{"formula": "Ag3Sn", "sg": "P-6m2", "xc": "DFT (r2SCAN)", "CIELAB lightness L*": 92, "a* value": 2, "CIE b*": 3, "CIE 1976 a,b chroma": 3}
{"formula": "Na2Hg2IrO6", "sg": "C2/m", "xc": "DFT (r2SCAN)", "total magnetic moment per atom [μB per atom]": 0.00}
{"formula": "cubic NiPtCuAl", "sg": "F-43m", "xc": "DFT (r2SCAN)", "spectral position of the reflectivity minimum [nm]": 600, "reflectance at the local minimum of the reflection spectrum [%]": 52}
{"formula": "tetragonal Sr2AgSn5", "sg": "I4mm", "xc": "DFT (r2SCAN)", "Im ε_inter at ħω = 0.5 eV": 55, "Im ε_inter at ħω = 0.75 eV": 78, "Im ε_inter at ħω = 1 eV": 38, "Im ε_inter at ħω = 1.25 eV": 29, "Im ε_inter at ħω = 1.5 eV": 23, "Im ε_inter at ħω = 2 eV": 20}
{"formula": "monoclinic YBC", "sg": "C2/m", "xc": "DFT (r2SCAN)", "CIELAB lightness L*": 65, "a* value": 6, "CIE b*": 8, "CIE 1976 a,b chroma": 10}
{"formula": "rhombohedral BaSrCuGa", "sg": "R3m", "xc": "r2SCAN+rVV10", "electric field gradient (EFG) Vzz at gallium nuclei [×10²¹ V/m²]": 3.09, "Ga quadrupolar asymmetry parameter ηQ": 0.00, "magnitude of the Ga quadrupole coupling constant [MHz]": 12.8, "highest-frequency Ga NQR line [MHz]": 6.39}
{"formula": "LaCo2As2", "sg": "I4/mmm", "xc": "DFT (r2SCAN)", "density of electronic states at εF [per eV per atom]": 0.50}
{"formula": "hexagonal WMoTe2S2", "sg": "P-6m2", "xc": "r2SCAN+rVV10", "spectral position of the reflectivity minimum [nm]": 480, "reflectance at the local minimum of the reflection spectrum [%]": 38}
{"formula": "rhombohedral rubidium hexafluoroarsenate (RbAsF6)", "sg": "R-3", "xc": "r2SCAN shifted to the HSE06 gap", "long-wavelength refractive index": 1.41, "ε∞": 2.00, "RI at 589 nm": 1.42, "birefringence Δn at long wavelengths": 0.007, "birefringence value (Δn) at λ = 589 nm": 0.007, "reciprocal dispersive power": 110}
{"formula": "monoclinic Tl3TbBi2S6", "sg": "C2/m", "xc": "r2SCAN+rVV10 shifted to the HSE06 gap", "remark": "4f levels left out", "computed energy difference ΔE (absorption onset minus band gap) [eV]": 0.62, "direct absorption edge (α = 10 μm⁻¹) [eV]": 2.55, "direct absorption coefficient at 589 nm [per μm]": 0.53, "theoretical maximum power conversion efficiency of a 0.5 μm thick solar cell from direct absorption [%]": 13.3}
{"formula": "orthorhombic Ba2Fe2N3", "sg": "Cmce", "xc": "DFT (r2SCAN)", "total magnetic moment per atom [μB per atom]": 0.00}
{"formula": "Mg2AgAl", "sg": "Pmmm", "xc": "DFT (r2SCAN)", "mean net atomic charge of Mg from Bader analysis [e]": 1.53, "mean net atomic charge of Ag from Bader analysis [e]": -1.71, "mean net atomic charge of Al from Bader analysis [e]": -1.35}
{"formula": "CrMn2Pt9", "sg": "P4/mmm", "xc": "DFT (r2SCAN)", "d ln M/d ln V": 0.52, "K [GPa]": 232}
{"formula": "La2PdSi", "sg": "Amm2", "xc": "DFT (r2SCAN)", "closest Pd–Si contact distance [Å]": 2.70, "closest La–Si contact distance [Å]": 3.14, "closest La–Pd contact distance [Å]": 3.15}
{"formula": "Cs3Sm2TmSe6", "sg": "C2/m", "xc": "r2SCAN+rVV10", "closest Tm–Se contact distance [Å]": 2.85, "closest Sm–Se contact distance [Å]": 2.93, "closest Cs–Se contact distance [Å]": 3.55}
{"formula": "monoclinic MoPd6Pt2", "sg": "C2/m", "xc": "DFT (r2SCAN)", "real dielectric function ε1(633 nm)": -20, "imaginary permittivity ε″ at 633 nm": 38}